DFT results

When a Zn atom (bonded to 4 O; 3.34 Å from the defect) at interstitial H (charge -1; as a hydroxyl; nearest metals Ga at 2.5 Å, Zn at 2.5 Å, In at 2.6 Å, In at 2.6 Å and Zn at 3.3 Å) in InGaZnO4 (amorphous, quench rate = 3 K/ps) is calculated with DFT (r2SCAN) (remark: such values missed their lab check; a learned potential made the glass; it may ionize in a larger cell; metals trap two of the electrons, and in HSE06 such forms are almost never as stable as charge +1), the ⁶⁷Zn C_Q is -24.9 MHz and the ηQ is 0.35.